compound; symmetry; case; experimental value; method; remark; theoretical energy band gap [eV]
MgLa2 intermetallic; Cmcm; -; -; N12-SX; -; 0.00
iron platinum nickel nitride (FePtNi2N); P4/mmm; -; -; rev-vdW-DF2+SOC; not the ground state; 0.00
BaCu2SiS4; I-42m; fixed SrCu2SiS4 cell; -; HSE; -; 2.33
francium potassium hydride (FrK2H3); P-3m1; -; -; DD-r2SCANH; -; 4.83
CaMgSn intermetallic; F-43m; -; -; r²SCAN; -; 0.86
Y2SSe2; C2/m; on the lattice of Sc2SSe2; -; HSE; -; 1.32
trigonal BaSi2; P-3m1; P = 4 GPa; "BaSi2 (orthorhombic, BaSi2 type, Pnma) at ambient pressure: band gap 1.3 eV (300 K, indirect; one of two listed values)"; OFR2; -; 0.00
gamma′-Co4N; -; uniaxial strain ∥ [111]: -2%; -; r2SCAN+SOC; -; 0.00
GaCl2I; C2/m; P = 3 GPa; -; DD-RSH-CAM; -; 5.26
AuPO4; C2/c; -; -; GGA-PBEsol; -; 1.84
SBr; Aea2; -; -; HSE06+D3; -; 3.46
tin silicide (SnSi7); Pmm2; fixed GeSi7 cell; -; HSE; -; 0.72